compound; space group; case; functional; remark; result
MgO; -; substitutional Ti impurity at the Mg site next to a Mg-site vacancy, charge +2, spin 1, about C2v symmetry, nucleus: O with 5 Mg at 2.04 to 2.07 Å, 3.03 Å from the atom with the most spin, mean of 2 alike; HSE; HSE06, which gave the structure, may spread the hole too far; net p spin on the atom (in its PAW sphere) 0.107 electrons
Se-for-anion substituted Pca21 HfO₂, 1.56% of the anion sites; -; Hf₃₂O₆₃Se supercell, zero stress; HSE; not checked against measurements; mean optical permittivity 4.53
Rh; Fm3̄m; under (001)[110] shear, all other stress components relaxed; r²SCAN; -; shear modulus (at small strain) 198 GPa
solid Cd(C8H18O4)(hfac)2 (C8H18O4 has SMILES COCCOCCOCCOC); -; molecular crystal, space group Pna21, 4 formula units per primitive cell; rev-vdW-DF2; "this method missed its lab check on differences between like compounds; this functional's sublimation energies depend on the pseudopotentials"; "static sublimation energy (no vibrations) 135.0 kJ/mol; sublimation enthalpy at 298 K 129.3 kJ/mol; energy to separate the crystal into unrelaxed molecules 146.6 kJ/mol; energy change of a free molecule on relaxing from its shape in the crystal -11.6 kJ/mol"
the reaction SiBr(CH3)2* → Si(CH3)2* + Br* on W(110); -; -; optB88-vdW//rev-vdW-DF2; the same calculation in rev-vdW-DF2 missed its lab check; activation barrier from the adsorbed reactant 0.07 eV
rock salt GaN with Li on 2.08% of the cation sites and Ti on 4.17% of the cation sites; -; stress-free, one quasi-random Ga45Ti2LiN48 cell; GGA-PBEsol; not checked against measurements; lattice constant a 4.223 Å
cubic La₂O₃; Ia3̄; Cu interstitial; r²SCAN; "a lower state may be missing; the spin is unsure"; "unpaired electrons (charge +3) 0.0; unpaired electrons (charge +2) 1; unpaired electrons (charge +1) 0.0; unpaired electrons (charge -1) 0.0; local moment on the Cu atom (charge +2, in its PAW sphere) 0.51 μB"
the gas-phase dissociation Mg(SiMe3)Cl → Mg(SiMe3) + Cl; -; -; B2GP-PLYP-D3(BJ)//ωB97X-D3(BJ); not checked against measurements; bond dissociation energy at 0 K 4.82 eV